Crystal  Space group  System  Functional  Remark  Isotropic ⁷³Ge hyperfine coupling a [MHz]  Axial ⁷³Ge hyperfine coupling b (A∥ = a + 2b) [MHz]
Ge  -  Au(Ge) defect, at the measured lattice, charge 0, spin 1/2, about Cs symmetry, nucleus: Ge with 4 Ge at 2.45 to 2.49 Å, 4.55 Å from the atom with the most spin, mean of 2 alike  PBEsol on HSE06 geometries  sensitive to the k-mesh; rough, as it's sensitive to the k-mesh; the isotropic part lacks core polarization  -3.87  -0.90
zinc-blende SiGe  No. 216  Mn(i) defect, an ordered alloy, charge +1, spin 2, about C3v symmetry, nucleus: Ge with 4 Si at 2.39 to 2.40 Å, 4.9 Å from the atom with the most spin, mean of 3 alike  DD-PBE0 on HSE06 geometries  the isotropic part lacks core polarization  -1.48  -0.34
α-quartz GeO2  P3121  Y on Ge's site, charge 0, spin 1/2, about C1 symmetry, nucleus: Ge with 4 O at 1.73 to 1.81 Å, 1.81 Å from the atom with the most spin  HSE  a lower, rearranged state exists; the isotropic part lacks core polarization  20.2  0.44